According to r²SCAN, Sc4Ag2ZnSn2 [P-3m1] has a largest site-resolved magnetic moment of 0.34 μB, a Js of 0.14 T, an absolute value of the spin polarization at EF of 21 % and an energetic preference for ferromagnetism over the lowest-lying alternative ordering of 14 meV per magnetic atom.
Measurements on SnNbCo2 (Fm-3m) find a density of 9.43 g/cm³ (AlCu2Mn type, X-ray density). According to r²SCAN, cubic SnNbCo2 has a density of 9.36 g/cc, an energy above the convex hull of competing phases of 95 meV/atom, a crystal binding energy relative to isolated atoms of 4.92 eV per atom and a total density of states (TDOS) at EF of 0.35 per eV per atom.